| crystal | symmetry | method | result |
|---|---|---|---|
| CsZn4P2As | P4/mmm, tetragonal | PBEsol | bulk modulus 43 GPa |
| ordered Rb0.5Li0.5I | Cmcm, orthorhombic | r²SCAN+D3(BJ) | average electron effective mass 0.34 m_e |